DFT-HSE06 run on baddeleyite-type hafnium oxide, Tc-on-Hf substitution, charge -1, spin 1, about C1 symmetry, nucleus: O with 3 Hf at 2.08 to 2.13 Å, 2.66 Å from the atom with the most spin finished: isotropic ¹⁷O hyperfine coupling a = -14.4 MHz, axial ¹⁷O hyperfine coupling b (A∥ = a + 2b) = -2.98 MHz, quadrupole coupling eQVzz/h of ¹⁷O = 1.61 MHz, field-gradient asymmetry η = 0.47, net spin on the atom (in its Voronoi cell) = 0.044 electrons, net s spin on the atom (in its PAW sphere) = 0.003 electrons
r²SCAN+rVV10 run on HfO2:Mg,Nb (6.25 and 12.5 cat%, respectively) in the monoclinic P21/c phase, stress-free, one quasi-random Hf26Nb4Mg2O64 cell (remark: not checked against measurements) finished: shortest edge of the pseudocubic cell = 5.063 Å, middle edge of the pseudocubic cell = 5.162 Å, longest edge of the pseudocubic cell = 5.240 Å
r²SCAN on r²SCAN+rVV10 geometries run on low-k organosilicate glass (SiCOH) with a 1:3 CH3:Si ratio (Si30C10O55H30 supercell), reaction Si-O + HBr → Si-Br + H-O of one molecule with one Si-O bond, lowest found in a search over such bonds (remark: barely checked against measurements; the glass is a bond-switching model; probably about 0.2 eV too low, to judge by coupled cluster on molecules; the attacked bond doesn't fully break) finished: transition-state energy (relative to the free gas and the empty glass) = 0.93 eV
r²SCAN+rVV10//rev-vdW-DF2 run on the reaction Hf(N(CH3)2)3Cp(g) + SiCl4(g) → HfSi(s) + 4 C2H4(g) + 3 HCN(g) + 4 HCl(g) (remark: this method missed its lab check, putting depositions too far uphill) finished: electronic reaction energy = 12.23 eV, reaction free energy with each gas at 1 bar (200 °C) = 4.78 eV, reaction free energy with each gas at 1 bar (300 °C) = 3.42 eV, reaction free energy with each gas at 1 bar (400 °C) = 2.07 eV
RPBE on rescaled r²SCAN geometries run on molybdenum (Im-3m), (100) cleavage through a layer of substitutional Ti on Mo sites, 2.52 Ti per nm² or 1 per 4 primitive cells of the plane, neutral cell, cut between atomic planes 1.58 Å apart (remark: not checked against measurements; may be of another magnetic state) finished: relaxed work of separation (both faces together) = 5.93 J/m²
HISS run on wurtzite aluminum nitride (P6_3mc), Ge-on-Al substitution paired with a N vacancy defect, net spin 1 μB at charge -1 and 0 μB at charge -2, in a metastable form at charge -2 (remark: one charge is never the lowest (negative U); a lower electronic state was found; such values missed their lab check) finished: emission width at 0 K (hole capture at charge -2) = 0.49 eV
B3LYP-D4/C-PCM with no outer waters run on [Ge(H2PO4)2(OH)3]− in water, trigonal bipyramidal, singlet, ligand bound by 2 phosphoryl O, protonated at phosphoryl O ×4; ligand, in any protonation state: phosphate finished: O-H bond length of the most positive H = 0.973 Å, zero-point energy = 316.0 kJ/mol, coordination number of Ge = 5
r²SCAN-D4//ωB97X-D3(BJ) run on gas-phase dissociative ionization e⁻ + Si(OMe)3(acac) → Si(OMe)2(acac)⁺ + OCH3 + 2 e⁻, acac: acetylacetonato (remark: not checked against measurements) finished: thermochemical threshold energy at 0 K = 8.36 eV
ωB97M-V//ωB97X-D3(BJ) run on the gas-phase addition WOCl4 + H2S → W(OH)(SH)Cl4 (remark: not checked against measurements) finished: reaction enthalpy at 298 K = 59.8 kJ/mol, Gibbs energy of reaction at 100 °C and 1 bar = 113.6 kJ/mol, Gibbs energy of reaction at 200 °C and 1 bar = 128.1 kJ/mol, Gibbs energy of reaction at 300 °C and 1 bar = 142.3 kJ/mol, Gibbs energy of reaction at 400 °C and 1 bar = 156.3 kJ/mol
RPBE//rev-vdW-DF2 run on CH3CCHC(CH3)O adsorbed on Al/Cu-terminated θ-CuAl2(101) (remark: the same calculation in rev-vdW-DF2 missed its lab check; the surface itself rearranges) finished: formation energy (against CH4(g), H2O(g) and H2(g)) = 6.42 eV
DFT-HSE06 run on SiO2 on Si0.75Ge0.25(001) with the in-plane lattice parameter of the Si0.75Ge0.25 fixed to that of Si, Si dangling bond (backed by two Si and one Ge, a model of the Pb1 centre) with added F near the interface, 1.0 Å into the Si0.75Ge0.25 from interface 1 (remark: one site in one model; the site was built around H, so may be tight; a lower structure may be missing; not checked against measurements) finished: passivation reaction energy (negative if exothermic) exchanging atoms with F2 molecules (Fermi level at mid-gap of Si0.75Ge0.25) = -4.58 eV, passivation reaction energy (negative if exothermic) from HF, releasing 1/2 H2 (Fermi level at mid-gap of Si0.75Ge0.25) = -1.67 eV
B3LYP-D4/C-PCM with no outer waters run on aqueous [Fe(C2O4)2(H2O)2]²⁻, octahedral, quintet, ligand bound by 4 carboxyl O; ligand, in any protonation state: oxalate finished: highest harmonic wavenumber = 3836 cm-1
ωB97X-D3(BJ) run on transition state for the abstraction channel leading to SiH3N(CH2)(CH3) + NH3 in the gas-phase reaction of SiH3N(CH3)2 with NH2, doublet path finished: C-H distance (breaking bond) = 1.25 Å, C-H Mayer bond order (breaking bond) = 0.66, N-H distance (forming bond) = 1.40 Å, N-H Mayer bond order (forming bond) = 0.40
PBEsol + Boltzmann transport with a constant mean free path run on Li2Sn5 (P4/mbm), r2SCAN structure (remark: not checked against measurements) finished: transverse orbital magnetoresistance Δρ/ρ (averaged over three axes, with field times mean free path at 100 T nm) = 8.5 %, transverse orbital magnetoresistance Δρ/ρ (averaged over three axes, with field times mean free path at 1000 T nm) = 120 %, longitudinal orbital magnetoresistance Δρ/ρ (averaged over three axes, with field times mean free path at 100 T nm) = 4.1 %, longitudinal orbital magnetoresistance Δρ/ρ (averaged over three axes, with field times mean free path at 1000 T nm) = 47 %
LAK on r²SCAN geometries run on amorphous ternary oxide containing indium and zinc in a mole ratio of 2 to 1, O atom (bonded to 3 In and 1 Zn; 3.02 Å from the defect) at an O vacancy (charge +2; the missing O was bonded to 3 In and 1 Zn; nearest metals In at 2.3 Å, In at 2.5 Å, In at 2.6 Å, In at 2.8 Å and Zn at 2.9 Å) (remark: such values missed their lab check; a learned potential made the glass; includes a lasting rearrangement of the glass) finished: quadrupole coupling C_Q of ¹⁷O = -1.28 MHz
r²SCAN with a full core hole run on a-InGaZnO (In:Ga:Zn = 1:4:1), O atom (of a hydroxyl; neighbours Ga at 1.94 Å (which has 5 O), In at 2.09 Å (5 O); H at 0.987 Å; 0.99 Å from the defect) at interstitial H (charge +1; as a hydroxyl; nearest metals Ga at 2.4 Å, Ga at 2.6 Å, In at 2.6 Å, Ga at 2.8 Å and Ga at 2.9 Å), 1 eV broadening, energy scale calibrated to ZnO's measured peak (remark: such values missed their lab check; a learned potential made the glass; includes a lasting rearrangement of the glass) finished: onset of the O K-edge absorption (where the cross-section reaches 0.25 Mb) = 533.05 eV, centroid of the O K-edge absorption (over 528 to 548 eV) = 539.81 eV, peak energy of the O K-edge absorption (1st of 3 peaks) = 534.5 eV, peak energy of the O K-edge absorption (2nd of 3 peaks) = 538.8 eV, peak energy of the O K-edge absorption (3rd of 3 peaks) = 541.5 eV
r²SCAN+rVV10 run on amorphous-phase Na2Si2O5, reaction Na-O + H2 → Na-H + H-O of one molecule with one Na-O bond, at one 2.41 Å bond picked for a low transition state, with the attacked Na bonded to 4 O, and the leaving O to 1 Si and 4 Na at angles of 76°, 89°, 112° and 137° to the bond (remark: barely checked against measurements; a learned potential made the glass; other bonds change too; probably about 0.2 eV too low, to judge by coupled cluster on molecules; the search is unsure in glasses with a metal; includes the molecule's move from another atom, where it may react more easily) finished: activation barrier (from the molecule's lowest state beside the bond) = 1.31 eV
DFT-r2SCAN run on rhodium (Fm-3m), Ti substitutional, 108-site supercell finished: Bader charge of Ti = 1.53 e, shortest Ti-Rh distance = 2.68 Å, displacement of Ti off the lattice site = 0.00 Å, coordination number of Ti = 12, relaxation volume = 1.3 Å³, isotropic value of the elastic dipole tensor = 2.2 eV
rev-vdW-DF2 run on bare rutile TiO2(110), ordered monolayer of the thiol C12H10S (R-SH → RS* + H*, R = biphenyl-4-yl, H* on a surface anion) (remark: this kind of calculation missed its lab check; sensitive to the slab's thickness; at one density or more, not every molecule is bonded to the surface; at one density or more, protons moved, so the layer isn't quite the equation's product) finished: packing density with the lowest energy per molecule (out of 2.61, 3.49 and 5.23) = 2.61 molecules/nm²
r²SCAN+rVV10 run on hydrogen-terminated silicon (110) with one Si-H bond per top-layer atom, etch step (*Si)(*SiH)2Si• + CHF3(g) → (*Si)(*SiH)2SiF + CHF2(g) (the dangling bond taking F from CHF3), 1.25 nm² cell finished: length of the new Si-F bond in the product = 1.62 Å
rev-vdW-DF2//r²SCAN+rVV10 run on asymmetric-dimer Si0.5Ge0.5(100)-p(2×2) dosed from the pristine state to 9.8 adsorbed O per nm², removal of one surface atom as SiO(g), 1.23 nm² cell (remark: not checked against measurements; a rebuilt layer, which a real surface needn't reach; an upper bound; one random arrangement of the alloy) finished: removal energy (at the easiest site found, with any ligands taken from the surface) = 4.00 eV
r²SCAN on HSE06 geometries run on HZO (Pc), Sb-on-Hf substitution, polar orthorhombic phase, Hf and Zr in alternate (001) planes, charge 0, spin 1/2, about C1 symmetry, nucleus: Sb with 6 O at 2.02 to 2.33 Å, part of the defect and with the most spin (remark: this charge is never the stable one) finished: quadrupole coupling eQVzz/h of ¹²¹Sb = -83.5 MHz, net spin on the atom (in its Voronoi cell) = 0.327 electrons
LAK on r²SCAN geometries run on amorphous In-Ga-Zn oxide (In:Ga:Zn = 2:1:3), In atom (with a share of the trapped electrons; neighbours O at 2.08, 2.21, 2.22 and 2.32 Å; nearest metal Zn at 2.71 Å; 2.45 Å from the defect) at an O vacancy holding one H (charge -1; as H on metal; the missing O was bonded to 2 In and 1 Ga; nearest metals Ga at 2.0 Å, In at 2.4 Å, In at 2.4 Å, Zn at 3.1 Å and Ga at 3.1 Å) (remark: such values missed their lab check, which had only other elements; a learned potential made the glass; it may ionize in a larger cell; metals trap two of the electrons, and in HSE06 such forms are almost never as stable as charge +1; includes a lasting rearrangement of the glass) finished: quadrupole coupling C_Q of ¹¹⁵In = -167 MHz, field-gradient asymmetry η = 0.64
DFT-r2SCAN run on Hf0.75Zr0.25O2:La (12.5 cat%) in the monoclinic P21/c phase with compensating V_O on 3.12% of sites, stress-free, one quasi-random Hf21Zr7La4O62 cell (remark: not checked against measurements) finished: energy relative to the polar Pca21 phase = -18.4 meV per formula unit